First-principles data

Crystal	Space group	Case	Functional	Result	expt.
BaSc$_{2}$Si$_{3}$O$_{10}$	P2$_{1}$/m, No. 11	-	r²SCAN	heat of formation -3.39 eV/atom	-
chalcopyrite zinc germanium diphosphide	-	-	r2SCAN+rVV10	static dielectric constant κ 12.1	static permittivity = 11.48 (chalcopyrite)
V2Mn3Si2	Immm	no spin	r²SCAN	crystal density 6.28 g/cc; cohesive energy per atom 4.20 eV/atom; electronic density of states at the Fermi level N(E$_{F}$) 0.802 per eV per atom	-
beta-strontium carbodiimide	R$\bar{3}$m, No. 166	-	HSE06	calculated band gap E$_{g}$ 4.43 eV	-